PET-OMAD-S (machine-learned potential) predicts that Pt₂RuTe₆ (#12) has a ΔH_f of -0.3 eV per atom.

DFT-PBEsol gives Ni₃RuGe₂Si₂ (#6) a ΔH_f of -0.5 eV per atom.